DFT results

rhombohedral AlB4N5 (R3m)
functional: DFT (PBEsol)
calculated band gap: 2.57 eV